Calculated properties

Q: What does dielectric-dependent PBE0 give for the a-Ga0.8Sr0.2O1.4/GaN interface (remark: a learned potential made the glass)?
A: The computed dielectric film band gap (Eg) is 5.16 eV.